## MnNi5 [Cmmm]
DFT-PBEsol results
compression modulus: 209 GPa

## MgCdSc8Zr2 [I4/mmm], +0.8% biaxial strain in the (110) plane
DFT-r2SCAN results
V/N: 24.0 Å³ per atom